r2SCAN+rVV10 gives 3R-zirconium dichloride (temperature: 600 K) a lattice thermal conductivity κL in the a direction of 18 W/(m K), a lattice thermal conductivity κl in the b direction of 18 W/(m K) and a κL along c of 0.92 W/(m K).